Crystal, Space group, Case, Method, Remark, Result
Rh2PdGa, I4/mmm, -, r2SCAN meta-GGA, -, density 11.28 g/cm³; mean distance to the nearest neighbour 2.675 Å; lattice constant a 3.946 Å; lattice constant c 7.225 Å; mean distance from the Ga site to its 12 nearest neighbours 2.713 Å
Ba3Mg2Cu2P4, "P-3m1, #164", -, TASK, -, electron effective mass 0.72 m_e
In2GaAlSb4, "I-4, #82", -, MS-B86bl, -, volume 32.4 Å³/atom
In2BP3, "Imm2, #44", -, DFT (PBEsol), -, calculated smallest direct gap 0.482 eV
Ca2CoO3, "Immm, #71", -, BEEF-vdW, -, formation energy -2.31 eV/atom
Al6AsP2Sb3, "C2/m, #12", -, PET-OMAD-S (machine-learned potential), without LO-TO splitting, highest zone-center phonon 302 cm-1
SnSi5, P3m1, "+3% biaxial strain in the (0001) plane, other dimensions held", mBEEF, -, calculated smallest direct gap 0.649 eV
SrIn4AgPd2, "Immm, #71", -, r2SCAN+SOC, -, volume 22.4 Å³/atom
SrCuAgSiSSe3, "P1, #1", -, r2SCAN meta-GGA, -, volume 23.2 Å³/atom
Ag2ZnAsS4, "I-42m, #121", -, DFT (PBEsol), -, lowest optical phonon at the zone centre (negative if imaginary) 48.11 cm⁻¹
RbZnAlBr6, "P312, #149", -, r2SCAN meta-GGA, -, lowest optical phonon at the zone centre (negative if imaginary) 47.51 cm⁻¹; mean electronic relative permittivity 3.010; long-wavelength refractive index (mean over directions) 1.735; birefringence (extraordinary less ordinary index) -0.158
Sb4Se3, "R-3m, #166", +2% uniaxial strain along [1-100], DFT-LDA, -, volume 26.8 Å³/atom
Ta3Nb5Pt2, "Amm2, #38", +3.6% shear strain between [010] and [100], DFT-LDA, -, density of states within about 0.2 eV of the Fermi level 1.071 states/eV per atom; energy relative to the unstrained cell 5.676 meV/atom; shear stress 3.156 GPa
Pd5Ge, "C2/m, #12", -, DFT (PBEsol), -, volume 14.6 Å³/atom
Sn3SSe5, "P3m1, #156", on the lattice of Pt3SSe5, r2SCAN+D3(BJ), -, mean distance to the nearest neighbour 2.612 Å; mean distance from the Sn site to its 6 nearest neighbours 2.618 Å
Ti2MoAlN2, Imm2, at 12 GPa, r2SCAN meta-GGA, -, lattice constant a 4.090 Å; lattice constant b 4.079 Å; lattice constant c 8.158 Å; density 6.019 g/cm³; mean distance to the nearest neighbour 1.989 Å; shortest distance from Ti to its first shell of neighbours 2.011 Å
La2IrCuC, "P4/mmm, #123", -, r2SCAN meta-GGA, -, "resistivity times mean free path, ρλ (along c) 17.04 10⁻¹⁶ Ω m²"
TaZr3CN3, "Pmm2, #25", on the lattice of HfZr3CN3, AM05, "doubtful: the k-mesh, or the interpolation on it, may be too coarse", density of states within about 0.2 eV of the Fermi level 0.328 states/eV per atom
Si3GeO8, "P2, #3", -, HSE06 hybrid DFT, -, calculated band gap 6.40 eV
ZrTiW4Mo6, C2/m, on the lattice of ZrTiV4Mo6, DFT (PBEsol), without LO-TO splitting, highest zone-center phonon 322 cm-1
TaSi3CGe3, Pmm2, -, DFT-LDA, -, density of states within about 0.2 eV of the Fermi level 0.428 states/eV per atom
Ti3CoRh2, P4/mmm, -, LDA (VWN), doubtful, magnetic moment 0.00 μB/atom
Hg2Zn2Se3Te, "C2, #5", -, HSE06 hybrid DFT, -, formation energy -0.55 eV/atom
Li2Cu2TiS4, "I-42m, #121", -, r2SCAN meta-GGA, without LO-TO splitting, highest zone-center phonon 455 cm-1
GaAl5P3As3, "P3m1, #156", -, PET-OMAD-S (machine-learned potential), -, elastic constant C44 31.37 GPa; Poisson's ratio (Hill average) 0.279; Vickers hardness (empirical estimate) 5.754 GPa; longitudinal speed of sound in a polycrystal 6.095 km/s; transverse speed of sound in a polycrystal 3.374 km/s; elastic Debye temperature 401.9 K
Pb4SSe2Te, "P2/m, #10", +0.8% biaxial strain in the (001) plane, HSE06 hybrid DFT, -, calculated band gap 0.63 eV
ScZrIn, "P63/mmc, #194", -, rev-vdW-DF2, -, density of states within about 0.2 eV of the Fermi level 1.444 states/eV per atom
YAlO3, "R-3c, #167", on the lattice of PrAlO3, HSE06 hybrid DFT, -, calculated smallest direct gap 6.803 eV
Pb2MgS3, "P-3m1, #164", -, HSE06 hybrid DFT, -, density 6.301 g/cm³; mean distance to the nearest neighbour 2.819 Å; lattice constant a 4.022 Å; lattice constant c 10.06 Å; mean distance from the Pb site to its 6 nearest neighbours 2.955 Å
KCdP, "P-6m2, #187", -, WC, -, volume 27.6 Å³/atom
TaNi, "P4/mmm, #123", -, r2SCAN meta-GGA, -, volume 14.0 Å³/atom
NbPtSi, "P4/nmm, #129", -, HSE06 hybrid DFT, -, calculated band gap 0.00 eV